Computed values

compound & system & theory & remark & relaxation volume in charge state 0 [Å^3] & dE_f/dε for biaxial strain in the (001) plane, tension positive, q = 0 [meV/%] & dE_f/dε for uniaxial stress ∥ [100] (ε > 0 in tension, q = 0, min. over orientations) [meV/%] & rate of change of the formation energy with uniaxial-stress tensile strain along [100], q = 0, highest value over orientations [meV/%] \\
\hline
4H-silicon carbide & Cl atom occupying a C lattice site complexed with an O interstitial defect ($\mathrm{Cl_{C}}$–$\mathrm{O_{i}}$), most stable configuration of each charge state & r²SCAN & not checked against measurements & 19.2 & -497 & -229 & -139 \\